When ZnHg2Se3 (Imm2, #44) (temperature: 300) is calculated with Boltzmann equation in the hybrid HSE06 (remark: k-mesh untested), the mean phonon thermal conductivity at 300 K from Boltzmann transport with the HSE06 hybrid functional is 1.26 W m-1 K-1, the lattice contribution to the thermal conductivity at 300 K, minimized over direction (Boltzmann equation, HSE06 hybrid functional) is 1.06 W m-1 K-1 and the ratio of largest to smallest principal lattice thermal conductivity at 300 K from the phonon Boltzmann equation at the HSE06 level is 1.43.